At the DFT (r2SCAN) level, the Hf(Al)–Hf(Al) pair in wurtzite AlN (charge -2, atom: Al with 4 N at 1.76 to 1.90 Å, 3.4 Å from the defect) shows a net Bader charge on Al in the ground state of 2.39 e and a Bader charge difference Δq of Al (defective minus pristine crystal) of -0.01 e.
At the DFT (r2SCAN) level, the Zr(Al)–C(O) pair in alpha-Al2O3 (net charge -1 e) shows an average partial charge from Bader analysis of 2 aluminum atoms 2.2 Å away from the defect center of 2.46 e, an average partial charge from Bader analysis of 3 oxygen atoms 2.3 Å away from the defect center of -1.60 e, a Bader charge of one O atom 2.4 Å from the defect center of -1.59 e, a Bader charge of one Al atom 2.6 Å from the defect center of 2.46 e, a Bader charge of one O atom 2.8 Å from the defect center of -1.68 e and a Bader charge on a single O atom at 3.1 Å from the defect centre, the lower of 2 distinct values there of -1.68 e.